First-principles data

crystal	case	method	remark	common logarithm of the zero-point-corrected back-reaction rate in s⁻¹ at 125 °C	common logarithm of the zero-point-corrected back-reaction rate in s⁻¹ at 400 °C
germanium dangling bond with two Si back-bonds and one Ge back-bond near the SiO₂/Si₀.₇₅Ge₀.₂₅(001) interface, Si₀.₇₅Ge₀.₂₅ relaxed	1.4 Å into the Si0.75Ge0.25 from interface 1, total charge +1, reaction: Ge-H + H in a bond of the channel → bare Ge + H2	r2SCAN + transition-state theory with a kT/h prefactor	one path at one site in one model; the same calculation in HSE06 missed its lab check	3.7	7.7
vacant O site near the interface between SiO₂ and relaxed Si₀.₂₅Ge₀.₇₅(001)	1.4 Å into the amorphous SiO2 from interface 1, total charge 0, reaction: Si-Si + H2 → Si-H + H-Si	HISS + transition-state theory with a kT/h prefactor	one path at one site in one model; the products have a lower arrangement; not checked against measurements	-10.9	-0.9